First-principles data

| crystal | space group | method | density [g/cm³] | energy above competing phases [meV/atom] | cohesive energy [eV/atom] | states at Fermi level [per eV per atom] |
|---|---|---|---|---|---|---|
| Ni6BC | Pmn21 | r2SCAN meta-GGA | 8.56 | 56 | 5.28 | 0.57 |